DFT results

BaSnCO [P3m1] by SevenNet-0 (machine-learned potential) (remark: without LO-TO splitting) -> highest zone-center phonon 527 cm-1
ordered In0.8Ga0.2P0.4As0.6 [R3m], +0.5% isotropic strain within the (11-20) plane by MACE-MPA-0 (machine-learned potential) -> energy relative to the unstrained cell 0.446 meV/atom, mean in-plane stress, positive in tension 0.522 GPa
ordered Mg0.4Cd0.2Hg0.4Se [I-4m2], with the lattice vectors of Mg2CdHg2S5 by LDA -> mean distance to the nearest neighbour 2.466 Å, mean distance from the Se site to its 4 nearest neighbours 2.481 Å
Mn2TiMoO7 [Cm] by r2SCANh -> calculated band gap 1.4 eV